Simulation summary

r²SCAN+rVV10 gives Hf3C2N (P-3m1) a formation energy of -1.48 eV/atom.